Formula, Symmetry, Method, Thermal pressure coefficient at room temperature (PBEsol) [MPa/K]
Ta3BN, Pnma, DFT-PBEsol, 4.55
Ca3WO6, R-3, DFT-PBEsol, 2.91
RbMgRu4SiAs3, I4/mmm, DFT-PBEsol, 1.98
Y2ScPt3, Immm, DFT-PBEsol, 3.67
ScSbTe, P4/nmm, DFT-PBEsol, 3.01
U2Mo3Si4, P2_1/c, DFT-PBEsol, 2.92